DFT results

As measured, Al2O3 (R-3c) has a formation enthalpy of -1675.7 kJ/mol (rhombohedral, 298 K) and a cohesive energy of 3052 kJ/mol (α, 0 K, from formation enthalpies). Calculations on alpha-aluminum(III) oxide (R-3c) with the RPA on formation and cohesion (on r²SCAN's orbitals) yield an E_f (RPA) of -3.41 eV per atom and a RPA atomization energy per atom of 6.17 eV per atom.